Calculated properties

α-cristobalite SiO2(101) with 4.9 single silanols per nm², band of the umbrella of CH3 bonded to Al (one mode per cell) at the reacting site after the step O-SiMe3* + AlMe2(OiPr) → O-AlMe(OiPr)* + SiMe4 (earlier: SiMe3(NMe2) binds at O-H and loses NMe2 as HNMe2), 1.6 nm² cell by DFT-PBEsol (remark: such values missed their lab check in r2SCAN+rVV10; the product may have lower forms) -> ω_harm 1171 1/cm
bare silicon (001) surface with a 2×1 reconstruction, band of the bend of SiH bonded to C and two Si (mixed with the antisymmetric Si-C stretch of C bonded to four Si; skeletal bend at C bonded to four Si; the lower in wavenumber of 2 such; one mode per cell) at the reacting site after the step SiH2Cl2(g) → SiHCl2* + H* (at the two atoms of one dimer (bare Si and bare C)), lateral cell size 2.4 nm² by r²SCAN+rVV10 (remark: the product may have lower forms; less sure, as it couples to atoms that were held) -> ω_harm 601 1/cm, harmonic frequency with H replaced by D 453 1/cm
clean Ru(0001), band of the in-plane vibration of H bonded to three Ru (the lower in wavenumber of 2 such; one mode per cell) at the reacting site after the step NMe2* → MeN=CH2* + H* (earlier: NMe2 is adsorbed alone), lateral cell size 1.0 nm² by rev-vdW-DF2 (remark: such values missed their lab check in r2SCAN+rVV10; the product may have lower forms) -> ω_harm 782 1/cm
β-Si3N4(0001) with 6.0 NH2 and 6.0 NH per nm², band of the bend of NH bonded to two Si (mixed with the antisymmetric Si-N stretch of NH bonded to two Si; the higher in wavenumber of 2 such; one mode per cell) at the reacting site before the step N-HfCl(NH2)2* + NH3 → N-Hf(NH2)3* + HCl (earlier: HfCl4 binds at N-H and loses Cl as HCl, then NH3 replaces the grafted group's Cl with NH2, releasing HCl (twice)), 1.5 nm² cell by DFT-PBEsol (remark: such values missed their lab check in r2SCAN+rVV10) -> ω_harm 1117 1/cm
hydroxylated α-Al2O3(0001) (15.3 bridging OH/nm²), band of the bend of OH bonded to two Al (2 modes per cell) at the reacting site before the step O-H* + O-Hf(OH)3* → (O)2Hf(OH)2* + H2O (earlier: HfCl4 binds at O-H and loses Cl as HCl, then H2O replaces the grafted group's Cl with OH, releasing HCl (three times)), lateral cell size 1.4 nm² by DFT-PBEsol (remark: such values missed their lab check in r2SCAN+rVV10) -> intensity-weighted band center in the harmonic approximation 993 1/cm
amorphous InGaZnO4 with a surface OH density of 6.9 nm⁻², band of the wag of SiH2 bonded to N and O (mixed with the scissor of SiH2 bonded to N and O; one mode per cell) at the reacting site before the step O-H* + O-SiH2(NEt2)* → (O)2SiH2* + HNEt2 (earlier: SiH2(NEt2)2 binds at O-H and loses NEt2 as HNEt2), lateral cell size 1.2 nm² by r²SCAN+rVV10 (remark: such values missed their lab check in r2SCAN+rVV10; one small patch, and a learned potential made the glass) -> ω_harm 960 1/cm, harmonic frequency with H replaced by D 707 1/cm